Computed values

Within vdW-DF-cx, a Ge dopant on a Bi site (Ge_Bi) in K2AgBi [Cmcm] (Ge doping level: 25%) is found to have a net spin magnetic moment per cell of 1 μ_B and a maximum spin magnetic moment on a single atom of 0.547 μ_B. As substituting for Se in Mg2CdSe2S [Cmc21] (25% As) was studied in DFT (LDA), where its net spin magnetic moment per cell equals 0.971 μ_B and its maximum spin magnetic moment on a single atom equals 0.658 μ_B. A neutral Ga vacancy in spinel ZnGa2O4 [Fd-3m] (28-atom cell) was studied in DFT-r2SCAN, where its net spin magnetic moment per cell equals 3 μ_B and its maximum spin magnetic moment on a single atom equals 0.412 μ_B. Ga substituting for Ni in CoNiAl2 [C2/m] (under +0.5% of biaxial strain in the (001) plane, 1 in 8) was studied in DFT-PBEsol (remark: doubtful), where its net spin magnetic moment per cell equals 1.804 μ_B. Within PBE+U, Sc substituting for Ca (site 1 of 2) in Ca3MnO4 [C2/m] (under +0.5% of biaxial strain in the (010) plane ({110} on the underlying cubic axes), 16.7% Sc) (remark: doubtful: the moment doesn't fit the electron count, so bands are partly filled on this k-mesh) is found to have a net spin magnetic moment per cell of 9.112 μ_B and a maximum spin magnetic moment on a single atom of 4.493 μ_B. Within AM05, a neutral Sn vacancy defect (Vac_Sn) in SnSi7 [P-43m] (supercell of 32 atoms) is found to have a net spin magnetic moment per cell of 0.015 μ_B and a maximum spin magnetic moment on a single atom of 0.001 μ_B. A neutral Si vacancy defect (Vac_Si) in willemite-II Si3N4 [I-43d] (supercell of 28 atoms) was studied in DFT (LDA), where its net spin magnetic moment per cell equals 4 μ_B and its maximum spin magnetic moment on a single atom equals 0.429 μ_B. Within DFT-PBE, a neutral As self-interstitial (As_i) in NaMgAs [P4/nmm] ((001)-oriented, in-plane biaxial strain of -2.4%, supercell size 24 atoms) (remark: doubtful) is found to have a net spin magnetic moment per cell of 0.181 μ_B and a maximum spin magnetic moment on a single atom of 0.035 μ_B. A neutral Si vacancy defect (Vac_Si) (site 2 of 3) in Ge3Si3N8 [Pm] (supercell of 42 atoms) was studied in PBE+D3 (remark: doubtful: the moment doesn't fit the electron count, so bands are partly filled on this k-mesh), where its net spin magnetic moment per cell equals 2.825 μ_B and its maximum spin magnetic moment on a single atom equals 0.482 μ_B. N substituting for O (site 5 of 6) in Zn3Ga2O6 [R3m] (5.56% N) was studied in PBE+D3, where its net spin magnetic moment per cell equals 1 μ_B and its maximum spin magnetic moment on a single atom equals 0.516 μ_B. Within DFT-PBEsol, Sb substituting for Se (site 1 of 3) in Mg4Se3Te [Cm] (under -1.5% of biaxial strain in the (001) plane ({10-11} on the underlying hexagonal axes), 8.33% Sb) is found to have a net spin magnetic moment per cell of 1 μ_B and a maximum spin magnetic moment on a single atom of 0.251 μ_B. Within DFT-PBEsol, a Hg dopant on an In site (Hg_In) (site 1 of 2) in InGaP2 [R3m] (site fraction 1/8) (remark: doubtful) is found to have a net spin magnetic moment per cell of 0.499 μ_B and a maximum spin magnetic moment on a single atom of 0.050 μ_B. Within PBE+U, a neutral O vacancy defect (Vac_O) (2-fold site) in grattarolaite (Fe3PO7) [R3m] (supercell of 33 atoms) (remark: not the ground state) is found to have a net spin magnetic moment per cell of 44.99 μ_B and a maximum spin magnetic moment on a single atom of 4.283 μ_B. A neutral La vacancy defect (Vac_La) in La2O2Se [P-3m1] (supercell of 30 atoms) was studied in DFT-r2SCAN (remark: doubtful: the moment doesn't fit the electron count, so bands are partly filled on this k-mesh), where its net spin magnetic moment per cell equals 2.086 μ_B and its maximum spin magnetic moment on a single atom equals 0.340 μ_B. An Al dopant on a Sn site (Al_Sn) (next to 5 S and 1 Se) in Sn2S3Se [Imm2] (Al doping level: 12.5%) was studied in PBE0 (remark: doubtful), where its net spin magnetic moment per cell equals 0.000 μ_B and its maximum spin magnetic moment on a single atom equals 0.002 μ_B. Within HSE06+D3(BJ), a Se dopant on an As site (Se_As) in Al4P2AsSb [Pm] (site fraction 1/4) (remark: doubtful) is found to have a net spin magnetic moment per cell of 0.000 μ_B and a maximum spin magnetic moment on a single atom of 0.000 μ_B. A Pb dopant on a Ga site (Pb_Ga) (site 1 of 4) in Ga4Te3S [P3m1] (-2% (0001) epitaxial strain, dopant fraction 1/16) was studied in PBE+D3(BJ) (remark: doubtful), where its net spin magnetic moment per cell equals 0.251 μ_B and its maximum spin magnetic moment on a single atom equals 0.028 μ_B. Within PW91, a F dopant on an O site (F_O) (6-fold site) in Ba2CaMoO6 [I4/m] (F doping level: 16.7%) is found to have a net spin magnetic moment per cell of 1 μ_B and a maximum spin magnetic moment on a single atom of 0.703 μ_B. Within revPBE, neutral Ta on the Li site (Ta_Li) in ferroelectric LiTaO3 (supercell of 40 atoms) is found to have a net spin magnetic moment per cell of 2 μ_B and a maximum spin magnetic moment on a single atom of 0.709 μ_B. A neutral Li vacancy defect (Vac_Li) (site 1 of 4) in Li4SiO4 [P-1] (supercell of 54 atoms) was studied in DFT-PBEsol, where its net spin magnetic moment per cell equals 1 μ_B and its maximum spin magnetic moment on a single atom equals 0.160 μ_B. Within DFT-PBEsol, an Er dopant on a Ti site (Er_Ti) in TiSi3O8 [P2/m] (site fraction 1/4) (remark: doubtful) is found to have a net spin magnetic moment per cell of 3.803 μ_B and a maximum spin magnetic moment on a single atom of 3.056 μ_B. Within DFT-PBE, a Hg dopant on an Al site (Hg_Al) (site 7 of 7) in Al7P2As5 [R3m] (site fraction 1/28) (remark: doubtful: the moment doesn't fit the electron count, so bands are partly filled on this k-mesh) is found to have a net spin magnetic moment per cell of 0.556 μ_B and a maximum spin magnetic moment on a single atom of 0.068 μ_B. As substituting for Se in Ga2TeSe [P63mc] (1 in 8) was studied in r²SCAN+D3(BJ) (remark: doubtful: the moment doesn't fit the electron count, so bands are partly filled on this k-mesh), where its net spin magnetic moment per cell equals 0.560 μ_B and its maximum spin magnetic moment on a single atom equals 0.064 μ_B. As substituting for Se in wurtzite ZnSe [P63mc] (under +2% of biaxial strain in the (0001) plane, 1 in 18) was studied in DFT-PBE (remark: doubtful), where its net spin magnetic moment per cell equals 0.235 μ_B and its maximum spin magnetic moment on a single atom equals 0.087 μ_B.